Calculated properties

When cubic ordered Sn0.375Ge0.625 (space group P-43m) is calculated with DFT (LDA), the cell volume per atom is 25.9 Å³ per atom. We ran SevenNet-0 (machine-learned potential) on rhombohedral Ni4TiSi3 (space group R3) (remark: doubtful: it relaxed to a cell whose proportions differ from the given one's by over 8%) and found that its cell volume per atom is 11.8 Å³ per atom.